Computed values

Calculations on the zirconium ruthenium boride ZrRuB4 (space group Pbam) with DFT (r2SCAN) yield an interband part of Im ε(ω) at a photon energy of 0.5 eV of 60, an interband part of Im ε(ω) at a photon energy of 0.75 eV of 39, an interband part of Im ε(ω) at a photon energy of 1 eV of 35, an interband part of Im ε(ω) at a photon energy of 1.25 eV of 27, an interband part of Im ε(ω) at a photon energy of 1.5 eV of 22 and an interband part of Im ε(ω) at a photon energy of 2 eV of 20.